Calculated properties

crystal & space group & functional & result \\
\hline
Pb3Sn2S2Se3 & No. 160 & LC-ωPBE & calculated band-gap energy 4.11 eV \\
FrCdI3 & No. 221 & optPBE-vdW & D(E) averaged from about 0.4 eV below to about 0.4 eV above EF 0.680 states/eV per atom; shear modulus (VRH average) 9.86 GPa; VRH Young's modulus 25.43 GPa; c11 35.49 GPa; c12 12.55 GPa; c44 8.90 GPa \\
Ta3Nb5Mo4 & I4/mmm & SevenNet-l3i5 (machine-learned potential) & volume 17.4 Å³/atom \\
ordered Al0.5In0.5Se & No. 8 & r²SCAN0 & volume 23.4 Å³/atom \\